First-principles data

Task: estimate the PBE+D3(BJ) result for a neutral vacant sulfur site (Va_S) in Mo1 Nb1 S2 Se2 [P-6m2] (supercell size: 24 atoms, reference: pure elements).
Answer: E_form 2.90 eV

Q: What does PBEsol give for neutral antisite tungsten on the aluminum sublattice (W_Al) (next to 8 Al, 1 Ti and 3 W) in Al6 Ti1 W1 [C2/m] (supercell size: 24 atoms, reference: pure elements)?
A: The E_form is 2.16 eV.